First-principles data

Ba2CdPoO6 in Fm-3m, N substituting for O, 1 in 24 / r2SCAN+rVV10 / net spin moment of the cell: 1.074 μB / largest spin moment on one atom: 0.789 μB
monoclinic ordered Cs₀.₆Li₀.₄Br in Cm, no. 8, S dopant on a Br site (SBr) (3-fold site), substituted fraction x = 1/15 / WC (remark: doubtful: it includes the strain energy of another functional's geometry) / substitution energy: 2.81 eV